First-principles data

GaBP2 in P3m1, no. 156 by GGA-PBEsol -> shear modulus (Hill average) 81.76 GPa, Young's modulus (Hill average) 197.1 GPa, elastic constant C11 218.0 GPa, elastic constant C12 51.93 GPa, elastic constant C13 40.64 GPa
GaBAs2 in P-4m2, no. 115 by GGA-PBEsol -> shear modulus (Hill average) 67.06 GPa, Young's modulus (Hill average) 163.3 GPa, highest zone-centre vibration of the computed cell 607.0 cm⁻¹, Poisson's ratio (Hill average) 0.217, longitudinal speed of sound in a polycrystal 5.884 km/s, transverse speed of sound in a polycrystal 3.536 km/s